At the r2SCAN+rVV10 level, the reaction La-O + H2 → La-H + H-O of one molecule with one La-O bond in a-La$_{2}$O$_{3}$ (at one 2.39 Å bond picked for a low transition state and for a low product, with the attacked La bonded to 6 O, and the leaving O to 3 La at angles of 105° and 106° to the bond, with the molecule beside it, before it reacts) (remark: a learned potential made the glass) shows a distance from the attacked La to the leaving O of 2.41 Å, a distance from the attacked La to the molecule's attacking H of 2.59 Å, a distance from the molecule's attacking H to the transferred H of 0.77 Å and a distance from the leaving O to the transferred H of 2.31 Å.